Computed values

Crystal  Space group  System  Theory  Remark  Result
4H-silicon carbide  -  B–H defect pair (B<sub>Si</sub>–H<sub>i</sub>), 4H polytype, charge -1, spin 1/2, on the hexagonal site of Si, about C3v symmetry, nucleus: Si with 4 C at 1.88 to 1.89 Å, 4.77 Å from the atom with the most spin, mean of 3 alike  r²SCAN on HSE06 geometries  the isotropic part lacks core polarization  ²⁹Si Fermi contact term -10.2 MHz; silicon-29 dipolar hyperfine coupling constant (A∥ − A<sub>iso</sub>)/2 0.12 MHz
amorphous WO3 with 4.1 OH per nm² (a model of tungsten's native oxide)  -  HfCl4 adsorbed on a full inhibitor layer of (dimethylamino)trimethylsilane (bound by SiMe3(NMe2) + H* → SiC3H9* + C2H7N; 2.7 per nm²), 1.46 nm² cell  transition-state theory on HSE06-D3(BJ)//r²SCAN+rVV10  not checked against measurements; one patch of a glass that a learned potential made; with estimated vibrations  log10(k<sub>des</sub>/s⁻¹) for molecular desorption at 150 °C 11.2; log10(k<sub>des</sub>/s⁻¹) for molecular desorption at 250 °C 12.2; log10(k<sub>des</sub>/s⁻¹) for molecular desorption at 350 °C 12.9
Cu  Fm-3m  Si-F pair (Si on Cu's site and F on Cu's site), 108-site supercell, 3.08 Å apart, on lattice sites 2.53 Å apart, sharing no host neighbours  r2SCAN  -  relaxation volume change ΔV<sub>rel</sub> on pairing 0.1 Å³; maximum host-atom displacement 0.11 Å; QTAIM atomic charge q(Si) 0.11 e; nearest Si–Cu separation 2.48 Å; off-centre shift of silicon relative to its lattice site 0.05 Å; QTAIM atomic charge q(F) -0.75 e
reaction Mo(PhEt)* → Mo* + PhEt* on Mo(110) precovered with 8.0 O per nm²  -  1.12 nm² cell, PhEt: ethylbenzene  optB88-vdW//rev-vdW-DF2  the same calculation in rev-vdW-DF2 missed its lab check on clean surfaces' barriers; the layer rearranges into a higher form than its reference, and a lower one may exist; only an estimate, as no saddle converged  reverse barrier height, E<sub>b</sub>,rev, from products at infinite separation on the surface 1.43 eV
the gas-phase reaction WF6 + SiH(NH2)3 → WHF5 + SiF(NH2)3  -  second reactant: a molecular model of a hydride on nitride; surface modeled: silicon nitride  ωB97X-D3(BJ)  -  activation entropy ΔS‡ at 298 K and 1 bar for the singlet pathway from isolated reactants -170.2 J/(mol K); zero-point energy of the singlet transition state relative to the separated reactants 7.7 kJ mol⁻¹
hexagonal Ti<sub>3</sub>Rh<sub>2</sub>In<sub>3</sub>  P-62m  r2SCAN-relaxed structure  HSE06  -  areal ballistic conductance for transport normal to the (0001) plane 0.296 ×10¹⁵ S/m²; areal ballistic conductance for transport normal to the (10-10) plane 0.142 ×10¹⁵ S/m²; areal ballistic conductance for transport normal to the (11-20) plane 0.139 ×10¹⁵ S/m²; areal ballistic conductance for transport normal to the (10-11) plane 0.276 ×10¹⁵ S/m²
β-silicon nitride  P6<sub>3</sub>/m  As dopant on a Si site, N↑ − N↓ equivalent to 1 μB at q = 0 and 0 μB at q = -1, higher-lying local minimum at q = -1  HSE06  one charge is never the lowest (negative U); one vibration describes it poorly; from an extrapolated curve; such barriers missed their lab check, and real ones can be far lower  ΔE<sub>b</sub> for hole capture, q = -1 (classical, from potential energy curves along the configuration coordinate) 1.49 eV
NH3 adsorbed on Ru(0001) precovered with 1.3 dmbd per nm²  -  1.59 nm² cell, dmbd: 2,3-dimethylbutadiene  rev-vdW-DF2  this method missed its lab check on clean surfaces; the clean surface's cell may differ in width  adsorption energy penalty vs. the clean surface (positive = weaker binding) 0.19 eV